{"compound": "BaB2SnO6", "space_group": "R-3", "method": "DFT-r2SCAN", "calculated widest gap in the density of states around E_F [eV]": 4.578, "calculated gap between the highest occupied and lowest unoccupied levels [eV]": 4.578}
{"compound": "CaPt4Ge2", "space_group": "P42/mnm", "system": "neutral H interstitial, 28-atom cell", "method": "HISS", "mean density of states in a window of roughly ±0.4 eV centred on E_F [states/eV per atom]": 0.312}
{"compound": "orthorhombic Zr3Fe", "space_group": "#63", "system": "(100) facet, 6.5 Å film", "method": "r²SCAN+rVV10", "remark": "doubtful: the cells may be in different spin or electronic states, so their differences needn't come from the stated change", "mean density of states in a window of roughly ±0.2 eV centred on E_F [states/eV per atom]": 1.004}
{"compound": "tetragonal HfMoO4", "space_group": "#141", "method": "WC", "max. atomic spin moment m_s [μB]": 1.652}